DFT results

* MoNbN₂ (112̄0) surface (#194), 7.3 Å film: DFT (PBE) mean density of states in a window of roughly ±0.2 eV centred on EF 0.650 states/eV per atom
* LiMgPdSn-type AlCoFeV: DFT (PBEsol) mean density of states in a window of roughly ±0.2 eV centred on EF 0.816 states/eV per atom, mean magnitude of the group velocity on the Fermi surface 1.683 10⁵ m/s, spin polarization near the Fermi level 78.79 %, maximum atom-resolved spin moment 0.590 μ_B
* Ni2AsBi (P-6m2), (11-20) surface, 7.6 Å film: DFT (PBEsol) mean density of states in a window of roughly ±0.2 eV centred on EF 0.635 states/eV per atom
* CoW (112̄0) surface (#187), 8.1 Å film: DFT (PBE) mean density of states in a window of roughly ±0.2 eV centred on EF 1.099 states/eV per atom, spin polarization near the Fermi level -10.85 %, maximum atom-resolved spin moment 1.020 μ_B